Crystal, Case, Functional, Remark, Result
reaction of SiF₃-PH₂ (a cluster model of phosphorus-doped silicon) with water in aqueous solution that cleaves the Si-P bond, "3 further explicit waters, in pure water, associative path", DLPNO-CCSD(T)/CBS//B3LYP-D4 plus ωB97M-V/SMD solvation, this method missed its lab check, "free energy of intermediate 1 (adduct) at 25 °C with respect to the separated reactants 20.8 kJ mol⁻¹; Gibbs free energy change from the separated reactants to the second intermediate, an adduct, at 25 °C 24.9 kJ mol⁻¹; TS3 Gibbs energy vs. free reactants (2 H transfers, 25 °C) 57.4 kJ mol⁻¹; Gibbs energy ΔG at 25 °C of the third intermediate (an adduct) referenced to infinitely separated reactants 10.3 kJ mol⁻¹; Gibbs free energy of the fourth intermediate (adduct) relative to the separated reactants at 25 °C -18.8 kJ mol⁻¹; ΔG_TS5 vs. separate reactants (Si-P breaking, H transfer, 25 °C) -10.3 kJ mol⁻¹"
the aqueous cleavage of the Si-H bond of Si(OSiH3)3-H (a cluster model of silicon's native oxide) by OH⁻, "3 further explicit waters, etchant at 1 mol/L, associative path", LC-ωPBE-D3(BJ)/SMD//B3LYP-D4, this method missed its lab check, "free energy of intermediate 1 (adduct) at 25 °C with respect to the separated reactants 12.7 kJ mol⁻¹; second-intermediate free energy referenced to the free reactants (bond broken, entering group bonded to the centre, 25 °C) 25.6 kJ mol⁻¹"